DFT results

We ran r2SCAN on Li₄RhSbO₆ in No. 5 and found that its rms displacement at 298 K (Sb, a) is 0.056 Å, its rms displacement at 298 K (Sb, b) is 0.056 Å, its rms displacement at 298 K (Sb, c) is 0.063 Å, its rms displacement at 298 K (O, a) is 0.075 Å, its rms displacement at 298 K (O, b) is 0.076 Å and its rms displacement at 298 K (O, c) is 0.077 Å.